Calculated properties

SnHgCu2TeSe3 [Cm, #8], electrons by r2SCAN with spin–orbit coupling (remark: The undoped crystal's own electrons and holes change the coefficient by 10 μV/K or more up to 10¹⁹ per cm³ at 300 K, up to 10¹⁹ at 600 K and up to 10²⁰ at 900 K, and the second set's often at heavier doping and lower temperature too. Those values hang on the overlap, and on giving electrons and holes the same relaxation time. r2SCAN can close a real gap) => Seebeck coefficient α for a doping density of 1e+18/cm³ at 300 K -27 μV K⁻¹, Seebeck coefficient α for a doping density of 1e+19/cm³ at 300 K -51 μV K⁻¹, Seebeck coefficient α for a doping density of 1e+20/cm³ at 300 K -44 μV K⁻¹
paraelectric Sn2P2S6, for T = 300 K by r2SCAN => median heat-carrier MFP 6.8 nm, thermal-conductivity-weighted median phonon group velocity 1.6 km s⁻¹, median relaxation time τ of the heat carriers 3.4 ps
Ca3As2P [P-62m, #189] by r2SCAN+rVV10 => calcium phonon band centre 183 cm^-1, arsenic phonon band centre 141 cm^-1, phosphorus phonon band centre 236 cm^-1
SiNF [Pmn21, #31], for T = 300 K by r2SCAN+rVV10 => intragranular κ_lat along the a axis (grain size 100 nm) 36 W/m·K, lattice thermal conductivity along the b axis within a single 100 nm grain 2.9 W/m·K, c-axis lattice thermal conductivity of a single 100 nm grain 26 W/m·K
orthorhombic Ca2Ge by r2SCAN => vibrational Helmholtz energy A_vib at 50 K 26 meV per atom, vibrational Helmholtz energy A_vib at 100 K 22 meV per atom, vibrational Helmholtz energy A_vib at 200 K 1 meV per atom, vibrational Helmholtz energy A_vib at 298 K -32 meV per atom, vibrational Helmholtz energy A_vib at 600 K -175 meV per atom, vibrational Helmholtz energy A_vib at 1000 K -425 meV per atom
YAsTe [Pnma], electrons by HSE06 with spin–orbit coupling => Seebeck coefficient α for a doping density of 1e+18/cm³ at 900 K -42 μV K⁻¹, Seebeck coefficient α for a doping density of 1e+19/cm³ at 900 K -42 μV K⁻¹, Seebeck coefficient α for a doping density of 1e+20/cm³ at 900 K -47 μV K⁻¹, Seebeck coefficient α for a doping density of 1e+21/cm³ at 900 K -54 μV K⁻¹
RuNiLaSrO6 [Pc, #7], for T = 300 K by r2SCAN+U => lattice thermal conductivity along the a axis 4.1 W/m·K, lattice thermal conductivity κl in the b direction 3.6 W/m·K, c-axis lattice thermal conductivity 4.1 W/m·K
TiCa4N4 [P-1, #2] by r2SCAN (remark: without LO-TO splitting) => ω_max(Γ) 717 cm^-1
BaBAsS4 [Pnma, #62], for T = 300 K by r2SCAN+rVV10 => 50% quantile of the κL-weighted phonon frequency distribution for a 100 nm grain size 46 cm^-1, 90% quantile of the κL-weighted phonon frequency distribution for a 100 nm grain size 118 cm^-1
MgLa6Ge2Se14 [P3, #143] by r2SCAN+rVV10 and r2SCAN => second-order elastic constant C15 1.2 GPa
AgNO3 [R3c, #161] by r2SCAN (remark: signs depend on the cell's orientation) => electronic contribution to the Pockels coefficient r13 -2.01 pm/V, electronic contribution to the Pockels coefficient r33 -2.42 pm/V, electronic contribution to the Pockels coefficient r51 -3.00 pm/V, electronic contribution to the Pockels coefficient r22 2.72 pm/V
InTe-II by PBEsol with spin–orbit coupling => maximum phonon energy 15 meV
La2SiO4CN2 [P-1, #2], electrons by r2SCAN with spin–orbit coupling (remark: The electrons are so heavy that they may hop rather than move in bands, which the calculation assumes) => Seebeck coefficient α for a doping density of 1e+18/cm³ at 600 K -818 μV K⁻¹, Seebeck coefficient α for a doping density of 1e+19/cm³ at 600 K -620 μV K⁻¹, Seebeck coefficient α for a doping density of 1e+20/cm³ at 600 K -421 μV K⁻¹, Seebeck coefficient α for a doping density of 1e+21/cm³ at 600 K -221 μV K⁻¹
La3BO3S3 [P-1, #2] by r2SCAN => average on-site force constant of La 144 N/m, average on-site force constant of B 601 N/m, average on-site force constant of O 287 N/m, average on-site force constant of S 92 N/m
Ge2ON2 [Imm2, #44] by r2SCAN => wavenumber of the most intense infrared band 744 cm^-1, integrated intensity of the strongest infrared absorption band 1433 km/mol, IR intensity summed over all modes 4314 km/mol, highest LO frequency of the IR-active modes 951 cm^-1
C8H16Ba2O14 [P-1, #2] by r2SCAN+rVV10 (remark: without LO-TO splitting) => ω_max(Γ) 3578 cm^-1